Formula	System	Functional	Remark	Result
gaseous CrS2	name: chromium disulfide	B2GP-PLYP-D3(BJ)//ωB97X-D3(BJ)	not checked against measurements; the double hybrid and the other functionals disagree; an electronic state is unsure	adiabatic electron affinity (EA_a) 4.05 eV
gaseous BCl3	name: boron trichloride	B2GP-PLYP-D3(BJ)//ωB97X-D3(BJ)	not checked against measurements	adiabatic electron affinity (EA_a) 0.47 eV; anion vertical electron detachment energy (VEDE) 1.72 eV
gaseous ZrF3(CO)	name: carbonyltrifluorozirconium	ωB97M-V//ωB97X-D3(BJ)	not checked against measurements	adiabatic electron affinity (EA_a) 1.59 eV
gaseous Zn(OH)(Me-amd)	name: (N,N'-dimethylacetamidinato)(hydroxo)zinc	PBE0-D3(BJ)//ωB97X-D3(BJ)	not checked against measurements; the ion is at best metastable; a dipole-bound anion wouldn't show in this basis	adiabatic electron affinity (EA_a) -0.20 eV